DFT (r2SCAN) run on SrPdGa2Si (Imm2) finished: states at the Fermi level = 0.29 per eV per atom
r2SCAN+U run on trigonal Sr3TiNb2O9 (P-3m1) finished: states at the Fermi level = 0.24 per eV per atom
DFT (r2SCAN) run on monoclinic Ca2PdAu (P21/m) finished: states at the Fermi level = 0.35 per eV per atom
DFT (r2SCAN) run on cubic MoMn4Zn (F-43m) finished: states at the Fermi level = 0.77 per eV per atom
DFT (r2SCAN) run on monoclinic Pt7Ag4 (Cm) finished: states at the Fermi level = 0.86 per eV per atom
DFT (r2SCAN) run on tetragonal Sc2Ti2Sn2O (I4/mmm) finished: states at the Fermi level = 0.55 per eV per atom
DFT (r2SCAN) run on rhombohedral ordered Sr0.75Ca0.25Rh2 (R3m) finished: states at the Fermi level = 0.75 per eV per atom
DFT (r2SCAN) run on cubic MgTaFe4 (F-43m) finished: states at the Fermi level = 0.39 per eV per atom
DFT (r2SCAN) run on LaNiRhSnAs (P4/nmm) finished: states at the Fermi level = 0.74 per eV per atom
r2SCAN+rVV10 run on orthorhombic Ag2SbSe2S (Cmc21) finished: states at the Fermi level = 0.77 per eV per atom
DFT (r2SCAN) run on orthorhombic ScTa5Ru6 (Cmmm) finished: states at the Fermi level = 0.81 per eV per atom
DFT (r2SCAN) run on Ca2PdPt3Si4 (P-4m2) finished: states at the Fermi level = 0.41 per eV per atom
DFT (r2SCAN) run on Au4BiSb3 (Pm-3m) finished: states at the Fermi level = 0.49 per eV per atom
DFT (r2SCAN) run on tetragonal LaIrPdSb2 (P4/nmm) finished: states at the Fermi level = 0.37 per eV per atom
DFT (r2SCAN) run on CrFeB2 (Amm2) finished: states at the Fermi level = 0.33 per eV per atom
DFT (r2SCAN) run on tetragonal YMgGe (I4/mmm) finished: states at the Fermi level = 0.33 per eV per atom
DFT (r2SCAN) run on tetragonal La2CoCuC (P4/mmm) finished: states at the Fermi level = 0.44 per eV per atom
DFT (r2SCAN) run on hexagonal Hf3Ni2RhAl3 (P-62m) finished: states at the Fermi level = 0.49 per eV per atom
DFT (r2SCAN) run on MgZn2-type YRe2 finished: states at the Fermi level = 0.71 per eV per atom
DFT (r2SCAN) run on trigonal IrCuSn2 (P-3m1) finished: states at the Fermi level = 0.42 per eV per atom
DFT (r2SCAN) run on Sr3MgIn3 (C2/m) finished: states at the Fermi level = 0.77 per eV per atom
DFT (r2SCAN) run on tetragonal ordered TiFeIrIn0.5Ga0.5 (P-4m2) finished: states at the Fermi level = 0.34 per eV per atom
DFT (r2SCAN) run on hexagonal Mg3PdPt2In3 (P-62m) finished: states at the Fermi level = 0.31 per eV per atom
DFT (r2SCAN) run on tetragonal GaHfTe (P4/nmm) finished: states at the Fermi level = 0.43 per eV per atom